Computed values

crystal & symmetry & system & functional & remark & result \\
\hline
cristobalite-type BAsO4 & I-4, tetragonal & Si at the B position & r²SCAN with HSE06 band edges & further charges may be stable & E(+1/−1) - E_VBM 4.80 eV; E_CBM - E(+1/−1) 2.06 eV \\
L10 MnGa & P4/mmm & dilute Cu solute & r2SCAN & it replaces Mn; with a chemical potential of -0.4 eV for the replaced atom & solution enthalpy referenced to the pure solute element 0.09 eV \\
MgO & Fm-3m, cubic & complex formed by F at the O position and a Mg vacancy defect & r2SCAN & - & E(+1/0) - E_VBM -0.07 eV; E(0/−1) - E_VBM 0.29 eV \\
CaMgSe2 & R-3m, rhombohedral & native Mg interstitial, defect formation energy minimized over growth conditions & r²SCAN with HSE06 band edges & further charges may be stable & defect formation energy at the valence band maximum (q = +2) -1.74 eV; defect formation energy at the valence band maximum (q = +1) 0.79 eV; defect formation energy at the valence band maximum (q = 0) 4.06 eV \\
Tm2Al3Si2 (001) & C2/m, monoclinic & top layer Si, then Tm & r2SCAN & - & E_vac − EF 3.9 eV \\
kyanite (Al2SiO5) & P-1, triclinic & Cl at the O position, most favourable growth environment for this defect, position 2i, (x, y, z) = (0.32, 0.12, 0.32) & r²SCAN with HSE06 band edges & further charges may be stable & defect formation energy with EF halfway between the VBM and CBM 2.79 eV \\
Tb2Ti2O5S2 & I4/mmm & Tb on Ti's site, in the growth that favours it most & r²SCAN with HSE06 band edges & - & defect formation energy at the valence band maximum (q = 0) 2.24 eV; defect formation energy at the valence band maximum (q = -1) 2.25 eV \\
RhV3Te8 & C2/m & - & r²SCAN+rVV10 & - & shortest interlayer contact distance d_min 3.87 Å \\